DFT results

formula  system  theory  remark  result
CH3* on Ru(10-15) bearing 1.2 pre-adsorbed 1,3-cyclohexadiene (chd) molecules per nm²  1.69 nm² cell, chd: 1,3-cyclohexadiene  optB88-vdW//rev-vdW-DF2  the same calculation in rev-vdW-DF2 missed its lab check on clean surfaces  adsorption energy ΔE_ads (exothermic negative) -2.39 eV
O3 adsorbed on the MeCp-precovered Ir(211) surface (1.6 MeCp/nm²)  surface cell area 1.82 nm²  RPBE//rev-vdW-DF2  the same calculation in rev-vdW-DF2 missed its lab check on clean surfaces; includes a transfer of charge that depends on the cell, and is probably overstated; an adsorbed state may be short-lived; only a state on top of the layer, and a chemisorbed one may have been missed; it may split as it lands  adsorption energy ΔE_ads (exothermic negative) -0.47 eV
HMDSZ adsorbed on clean palladium(111)  0.95 intact molecules per nm²  vdW-DF2  the same calculation in r2SCAN+rVV10 missed its lab check  adsorbate binding energy Eb (more negative = stronger binding) -0.80 eV
HCOOH on Me-amd-precovered Rh(111) (2.5 Me-amd/nm²)  1.57 nm² cell, Me-amd: N,N'-dimethylacetamidinate  RPBE//rev-vdW-DF2  the same calculation in rev-vdW-DF2 missed its lab check on clean surfaces  adsorption energy ΔE_ads (exothermic negative) -0.19 eV
MoCp(CO)2(NO) adsorbed on Mo(110) precovered with 9.1 CO per nm²  surface cell area 1.75 nm²  RPBE//rev-vdW-DF2  the same calculation in rev-vdW-DF2 missed its lab check on clean surfaces; an adsorbed state may be short-lived  adsorption energy ΔE_ads (exothermic negative) -1.40 eV
SiH3N(CH3)2 adsorbed on Si-terminated NiSi2(111) precovered with 15.6 Ni per nm²  1.15 nm² cell  rev-vdW-DF2  this method missed its lab check on clean surfaces  adsorption energy ΔE_ads (exothermic negative) -2.37 eV
Hf(NMe2)4 adsorbed on TiN(111), with a full layer of F in the places of the next N  coverage 1.08 per nm², intact  vdW-DF2  not checked against measurements; an idealized termination  adsorbate binding energy Eb (more negative = stronger binding) -0.68 eV
SiH3Cl adsorbed on Ru/Si-terminated CsCl-type RuSi(110) precovered with 6.2 CO per nm²  surface cell area 0.97 nm²  rev-vdW-DF2  this method missed its lab check on clean surfaces; it may split as it lands  adsorption energy ΔE_ads (exothermic negative) -1.06 eV
AlH3 adsorbed on the Al/Ru termination of RuAl(110)  -  r2SCAN+rVV10//rev-vdW-DF2  the same calculation in rev-vdW-DF2 missed its lab check; the slab's lower magnetic state isn't used  adsorption energy ΔE_ads (exothermic negative) -4.38 eV; ΔEf vs. Al(s) and H2(g) -2.83 eV
GaMe3 adsorbed on GaAs(100)-(2×2), ending in As-S pairs  0.78 intact molecules per nm²  HSE06-D3//r2SCAN+rVV10  not checked against measurements; at best metastable, as a reacted form is lower in r2SCAN+rVV10  adsorbate binding energy Eb (more negative = stronger binding) -0.97 eV
W(CO)6 on clean GaN(10-10)  1.01 intact molecules per nm²  HSE06-D3//r2SCAN+rVV10  not checked against measurements; at best metastable, as a reacted form is lower in r2SCAN+rVV10  adsorbate binding energy Eb (more negative = stronger binding) -2.35 eV
HNMe2 adsorbed on bare monoclinic WO3(001)  coverage 0.92 per nm², intact  r2SCAN+rVV10  -  adsorbate binding energy Eb (more negative = stronger binding) -1.66 eV
aniline adsorbed on bare Ge(111), with adatoms and rest atoms (2×2)  0.60 intact molecules per nm²  HSE06-D3//r2SCAN+rVV10  the same calculation in r2SCAN+rVV10 missed its lab check; a bond of the surface opens  adsorbate binding energy Eb (more negative = stronger binding) -1.09 eV
additional Cl atom adsorbed on the Si-terminated (110) surface of Mo3Si carrying 8.9 preadsorbed Cl per nm²  surface cell area 1.35 nm²  RPBE//rev-vdW-DF2  the same calculation in rev-vdW-DF2 missed its lab check on clean surfaces; the layer rearranges into a higher form than its reference, and a lower one may exist  adsorption energy ΔE_ads (exothermic negative) -1.27 eV; adsorption energy relative to that on the clean surface (positive = destabilized) 1.60 eV
SiH2I2 coadsorbed with a pre-existing Cp adlayer (1.9 per nm²) on Ni/Si-terminated NiSi(111)  surface cell area 1.54 nm²  r2SCAN+rVV10//rev-vdW-DF2  the same calculation in rev-vdW-DF2 missed its lab check on clean surfaces; an adsorbed state may be short-lived  adsorption energy ΔE_ads (exothermic negative) -0.63 eV
Al(acac)(CH$_3$)$_2$ on the Pt(111) surface  acac: acetylacetonate  rev-vdW-DF2  this method missed its lab check; a bond is so stretched that an adsorbate may be little more than its pieces; some starts fell apart, so it may be short-lived  adsorption energy ΔE_ads (exothermic negative) -1.74 eV; formation energy relative to Al(s), CH4(g), H2O(g) and H2(g) 2.93 eV